rev-vdW-DF2//r2SCAN+rVV10 gives the reaction O-HfCl3* + H2O2 → O-HfCl2(OOH)* + HCl (co-reactant's ligand exchange; following O-H* + HfCl4 → O-HfCl3* + HCl; the grafted Hf is bonded to one O and one OH of the surface) on low-cristobalite SiO2(101) with 4.9 single silanol groups per square nanometre (1.63 nm² cell) (remark: r2SCAN+rVV10 missed its lab check on barriers) an activation barrier (from the adsorbed state) of 0.80 eV, a transition-state energy (relative to the separated reactants) of -0.10 eV, a reverse barrier (from the adsorbed products) of 0.05 eV and an overall barrier (largest rise from any state to a later one, desorption included) of 0.93 eV. DD-PBE0 on HSE06 geometries predicts that the Sb_N defect in β-trisilicon tetranitride [P63/m, no. 176] (charge +1, spin 1/2, on the N site with 3 Si at a mean 1.74 Å, about Cs symmetry, nucleus: N with 3 Si at 1.72 to 1.76 Å, 2.87 Å from the atom with the most spin, mean of 2 alike) (remark: this charge is never the stable one) has an isotropic ¹⁴N hyperfine coupling a of 12.2 MHz, an axial ¹⁴N hyperfine coupling b (A∥ = a + 2b) of 2.68 MHz, a quadrupole coupling eQVzz/h of ¹⁴N of -2.47 MHz and a net spin on the atom (in its Voronoi cell) of 0.052 electrons. r²SCAN predicts that a single H2O inserted into amorphous In-Ga-Zn oxide (3:1:1 cation ratio) as an intact molecule or an OH pair (charge 0, as a whole molecule, with O bonded to In at 2.33 Å, In at 2.59 Å) (remark: a learned potential made the glass) has a highest harmonic wavenumber of the defect's atoms, with the host held of 3047 cm-1 and a Bader charge of that O of -1.30 e. harmonic transition-state theory on optB88-vdW//rev-vdW-DF2 gives breakdown of Ti(NH3)F4 already adsorbed on N/Ti-terminated TiN(100) into TiF4* and NH3* (remark: the same calculation in rev-vdW-DF2 missed its lab check on barriers) a log10 of the forward rate constant in s⁻¹ (200 °C) of 0.2, a log10 of the forward rate constant in s⁻¹ (300 °C) of 2.4 and a log10 of the forward rate constant in s⁻¹ (400 °C) of 4.0. DD-PBE0 on HSE06 geometries gives Cr on Si's site in diamond cubic Si [Fd-3m] (charge -1, spin 3/2, about C3v symmetry, nucleus: Si with 4 Si at 2.36 Å, 5.95 Å from the atom with the most spin, mean of 6 alike) (remark: the isotropic part lacks core polarization) an isotropic ²⁹Si hyperfine coupling a of 2.53 MHz and an axial ²⁹Si hyperfine coupling b (A∥ = a + 2b) of 0.43 MHz. ωB97M-V/C-PCM//B3LYP-D4 gives the aqueous cleavage of the Si-H bond of SiH(SiH3)2-H (a cluster model of silicon) by HF2⁻ (1 further explicit water, etchant at 1 mol/L, associative path) (remark: this method missed its lab check; the change with temperature is unreliable; B3LYP-D4 and ωB97M-V disagree, so the saddle may be misplaced; with so few waters the separated reactants lie too high, so the etchant seems too reactive) a log10 of the Eyring rate per bond in s⁻¹ (80 °C, 1 mol/L of etchant) of -1.1. RPBE//rev-vdW-DF2 predicts that MoCl2 on I/Mo(110) at an I precoverage of 6.2 atoms/nm² (1.12 nm² cell) (remark: the same calculation in rev-vdW-DF2 missed its lab check on clean surfaces) has a formation energy (against Mo(s), HCl(g) and H2(g)) of -0.21 eV and a change in adsorption energy from the clean surface (positive if weaker) of 1.98 eV. ωB97M-V/SMD//B3LYP-D4 gives the intermediate in the aqueous oxidation of the Si-Ge bond of SiH(GeH3)2-GeH3 (a cluster model of SiGe) by HO2⁻ (3 further explicit waters, etchant at 1 mol/L, multistep oxidation; at this point: adduct) a Si-Ge Wiberg bond order (bond to the leaving group) of 0.91, an intrinsic atomic orbital charge on the central Si of 0.49 e, an intrinsic atomic orbital charge on the leaving Ge of 0.17 e and a Si-O Wiberg bond order (new bond) of 0.41. transition-state theory on rev-vdW-DF2//r2SCAN+rVV10 predicts that the reaction Ru(tmm)(CO)3 → Ru(tmm)(CO)2* + CO* (Ru(tmm)(CO)3 = tricarbonyl(trimethylenemethane)ruthenium) at a full inhibitor layer of butanal (bound by butanal → C4H7O* + ½ H2; 3.8 per nm²), less one molecule per cell, on bare Ru(0001) surface (1.57 nm² cell, gas at 10 Pa) (remark: not checked against measurements; from a constrained structure, not a true saddle; the inhibitors move aside, over an unknown barrier; the top may be a constrained point on the way into the layer; with estimated vibrations) has a log10 of the rate constant of the reaction from the adsorbed state in s⁻¹ (250 °C) of 7.3. PBEsol + Landauer transport gives S at the Σ17 (410)[001] symmetric tilt grain boundary in fcc Cu (substituting for Cu, 3.79 solute atoms per nm²) (remark: the same calculation in r2SCAN missed its lab check on pure metals' clean boundaries; may not be converged) a specific resistance added to the clean boundary's of 0.474 fΩ m², a specific resistance of 0.602 fΩ m², a mean electron reflection probability of 40.7 % and a Landauer conductance per area of 0.6757 ×10¹⁵ S/m². r2SCAN on HSE06 geometries predicts that a nearest-neighbor V_O–V_O pair in polar orthorhombic hafnium dioxide [Pca21, no. 29] (charge +1, spin 1/2, on the O site with 3 Hf at a mean 2.10 Å and the O site with 4 Hf at a mean 2.18 Å, about C1 symmetry, nucleus: Hf with 5 O at 2.01 to 2.20 Å, 3.92 Å from the atom with the most spin) (remark: hardly checked against measurements for such a metal; the electron may be partly the host's own; the orbital term is left out, and may be large; the isotropic part lacks core polarization) has an isotropic ¹⁷⁷Hf hyperfine coupling a of -33.9 MHz and an axial ¹⁷⁷Hf hyperfine coupling b (A∥ = a + 2b) of 6.37 MHz. transition-state theory on rev-vdW-DF2//r2SCAN+rVV10 gives the reaction O-[C4H12NSi]* + WCl5 → O-WCl4* + [C4H12NSi]Cl at a full inhibitor layer of bis(dimethylamino)dimethylsilane (bound by SiMe2(NMe2)2 + H* → SiC4H12N* + C2H7N; 1.8 per nm²) on amorphous Al2O3 with 7.2 OH/nm² (1.11 nm² cell, gas at 10 Pa) (remark: not checked against measurements; from a constrained structure, not a true saddle; one patch of a glass that a learned potential made; the slab has a lower form; the true top may be higher; with estimated vibrations) a log10 of the net rate per site in s⁻¹, ignoring competing reactions (250 °C) of 0.6, a log10 of the net rate per site in s⁻¹, ignoring competing reactions (400 °C) of 0.2 and a log10 of the net rate per site in s⁻¹, ignoring competing reactions (550 °C) of 0.0. HSE06 on r2SCAN geometries predicts that an O atom (bonded to 1 In, 1 Ga and 1 Zn at 1.80 to 2.13 Å) in amorphous In-Ga-Zn oxide (In:Ga:Zn = 2:3:1) (defect-free, quenched sample 1) (remark: such values missed their lab check; a learned potential made the glass) has a quadrupole coupling C_Q of ¹⁷O of -5.38 MHz. HSE06 ΔSCF on r2SCAN geometries predicts that a Zn atom (with a share of the trapped electrons; neighbours O at 2.03, 2.10 and 2.18 Å; nearest metal Ga at 2.50 Å; 4.5 Å from the defect) at interstitial H (charge -1; as a hydroxyl; nearest metals Zn at 2.5 Å, In at 2.7 Å, In at 2.8 Å, Ga at 2.9 Å and Zn at 2.9 Å) in amorphous In-Ga-Zn-O (In:Ga:Zn = 2:2:1) (remark: not checked against measurements; a learned potential made the glass; it may ionize in a larger cell; metals trap two of the electrons, and in HSE06 such forms are almost never as stable as charge +1; includes a lasting rearrangement of the glass; without the cell's charged background, about 0.2 eV higher per unit of positive charge) has a core-level Zn 2p binding-energy shift (relative to its element's mean in the defect-free film) of -0.27 eV. B2GP-PLYP-D3(BJ)//ωB97X-D3(BJ) predicts that the removal of one bromine atom from an isolated MoBr5 molecule to leave MoBr4 (remark: not checked against measurements) has a bond dissociation energy at 0 K of 1.55 eV. r2SCAN + Boltzmann transport with a constant mean free path gives the yttrium silver antimonide YAgSb2 [P4/nmm, no. 129] (r2SCAN structure) (remark: this method missed its lab check; a component's sign depends on the scattering that is assumed; may not be converged; the bands' parts of the mean Hall coefficient nearly cancel, so unequal scattering could change even its sign; so anisotropic that a polycrystal's value can lie far from the mean) an ordinary weak-field Hall coefficient at 295 K (negative if electron-like) (field along a) of -3.92 ×10⁻¹⁰ m³/C, an ordinary weak-field Hall coefficient at 295 K (negative if electron-like) (field along c) of 1.14 ×10⁻¹⁰ m³/C and an ordinary weak-field Hall coefficient at 295 K (negative if electron-like) (averaged over directions) of -2.23 ×10⁻¹⁰ m³/C.